DFT results

| Compound | Space group | System | Functional | Remark | Electron effective mass m* [m0] |
|---|---|---|---|---|---|
| CdHg2Zn2Se5 | I-4m2, no. 119 | - | r2SCAN | - | 0.05 |
| MgCd3Se4 | P-43m, no. 215 | - | r2SCAN | - | 0.14 |
| RhBr3 | C2/m, no. 12 | free-standing 2D crystal, 1-layer | rVV10 | - | 1.79 |
| Fr4TlBr5 | I4, no. 79 | - | HSE06 | doubtful | 1.01 |
| Ag2TlAsS4 | I222, no. 23 | - | v2-sregTM | - | 1.05 |
| MgGaAlS3Se | P1 | - | WC | - | 0.26 |
| InGa5Se5S | Cm | - | r²SCAN+D3(BJ) | - | 0.15 |
| ScOCl | Pmmn | sheet, 1 layer | r²SCAN+D3(BJ) | - | 1.26 |